Computed values

- melt-quenched amorphous InGaZnO4 (quench rate 3 K/ps), Ga atom (bonded to 4 O; to 5 O without the defect; 3.43 Å from the defect) at an O vacancy holding one H (charge +1; as H on metal; the missing O was bonded to 1 In, 1 Ga and 1 Zn; nearest metals In at 1.7 Å, Ga at 2.1 Å, Zn at 2.2 Å, Zn at 2.8 Å and Ga at 3.0 Å): HSE06 on r2SCAN geometries (remark: such values missed their lab check; a learned potential made the glass) ⁷¹Ga quadrupolar coupling constant C_Q -11.1 MHz
- In segregated at the Σ9 (221)[1-10] symmetric tilt grain boundary in fcc Cu, one solute atom per 0.77 nm²: RPBE (remark: the same calculation in r2SCAN missed its lab check) segregation energy at the most stable site, relative to a substitutional site in bulk Cu (negative = favorable segregation) -0.27 eV
- bare C54-TiSi2(001), tetrakis(dimethylamido)hafnium adsorbed on a full inhibitor layer of acetic acid (bound by AcOH → C2H3O2* + H*; 3.2 per nm²), 1.57 nm² cell: transition-state theory on optB88-vdW//r2SCAN+rVV10 (remark: not checked against measurements; the slab has a lower form; with estimated vibrations) Arrhenius desorption activation energy of the intact molecule at 250 °C 1.02 eV, log10(k_des/s⁻¹) for molecular desorption at 150 °C 6.9, log10(k_des/s⁻¹) for molecular desorption at 250 °C 9.3, log10(k_des/s⁻¹) for molecular desorption at 350 °C 10.8
- the reaction Ru(C6H6)(tmm)* + O* → Ru(cyclo[CCHCHCHCHCH])(tmm)* + OH* on Ru(0001), tmm: trimethylenemethane: harmonic transition-state theory on RPBE//rev-vdW-DF2 log10 k_fwd (s⁻¹ per site, unit coverages) at 200 °C -2.9, log10 k_fwd (s⁻¹ per site, unit coverages) at 300 °C -0.2, log10 k_fwd (s⁻¹ per site, unit coverages) at 400 °C 1.7, log10 kb (s⁻¹ per site, unit coverages) at 300 °C -11.7